Formula  Functional  κ$_{Eckart}$ (highest TS, 100 °C)  κ$_{Eckart}$ (highest TS, 200 °C)  κ$_{Eckart}$ (highest TS, 300 °C)  κ$_{Eckart}$ (highest TS, 400 °C)
reaction of Sn(CH$_3$)$_3$(NH$_2$) with NH$_3$ to form Sn(CH$_3$)$_2$(NH$_2$)$_2$ and CH$_4$ in the gas phase  ωB97M-V//ωB97X-D3(BJ)  3.1  1.9  1.5  1.4